DFT results

tetragonal ZrNbW₄Cr₂N₄ in I4mm, under uniaxial strain of +1.2% in the [001] direction / DFT-r2SCAN / mean transverse strain: -0.258 %
trigonal Be₃Hg₃SeTe₅ in P3m1, under uniaxial strain of +2% in the [0001] direction / DFT-r2SCAN / mean transverse strain: -0.585 %
Ag2MoBr6 in R-3, +0.5% uniaxial strain along [11-20] / r²SCAN+rVV10 / mean transverse strain: -0.189 %
tetragonal Dy₂CuGa in P4/mmm, under uniaxial strain of -1.5% in the [001] direction / DFT-PBEsol (remark: not the ground state) / mean transverse strain: 0.561 %
W2B in I4/mcm, -0.75% uniaxial strain along [001] / DFT-r2SCAN / mean transverse strain: 0.244 %
rhombohedral PtHgF₆ in R-3, under uniaxial strain of -1.6% in the [0001] direction / DFT-HSE06 / mean transverse strain: 0.889 %
tetragonal ordered Hf₀.₅Ti₁.₅N in P4mm, under uniaxial strain of +0.75% in the [001] direction / DFT-r2SCAN / mean transverse strain: -0.191 %
tetragonal PdCuSn₄ in P4/mmm, under uniaxial strain of +0.75% in the [001] direction / DFT-r2SCAN / mean transverse strain: -0.268 %
rhombohedral CdGd₃O in R-3m, under uniaxial strain of -2% in the [0001] direction / DFT-PBEsol / mean transverse strain: 0.547 %
rhombohedral AlB₃As₄ in R3m, under uniaxial strain of +3% in the [1-100] direction / DFT-HSE06 / mean transverse strain: -0.409 %
rhombohedral PbSn₄S₅ in R-3m, under uniaxial strain of +2.4% in the [0001] direction / DFT-PBEsol / mean transverse strain: -0.837 %
tetragonal Ti₄Mn₃Rh in P4/mmm, under uniaxial strain of -4.5% in the [110] direction / DFT-r2SCAN / mean transverse strain: 1.677 %